Simulation summary

crystal; symmetry; theory; volume [A^3/atom]
MnCoO₄; C2/m; r²SCAN+D3(BJ); 10.3